Computed values

* rutile-type vanadium(II) fluoride, H_i× defect, periodic cell with 24 atoms: LDA+U total magnetic moment per cell 23 Bohr magnetons, maximum local spin moment 2.758 Bohr magnetons
* TiMo2Si6 (No. 21), (001)-oriented surface, slab thickness = 19.5 Å: GGA-PBE nearest-neighbor distance averaged over all atoms 2.519 Å, height difference between the highest and lowest nuclei in the film 17.46 Å, shortest nearest-neighbor distance 2.445 Å